Formula & Symmetry & Theory & ħω_p [eV] & RMS Fermi velocity [×10⁵ m/s] & Resistivity–mean free path product (ρλ) [×10⁻¹⁶ Ω m²] & Minimum unscreened plasma frequency [eV] & Maximum Drude plasma frequency [eV] & Resistivity scaling figure of merit ρλ for the best axis [×10⁻¹⁶ Ω m²] \\
\hline
Ce₂LiO₂S₂ & C2/m, no. 12 & r2SCAN & 0.32 & 0.30 & 168 & 0.12 & 0.46 & 94.2 \\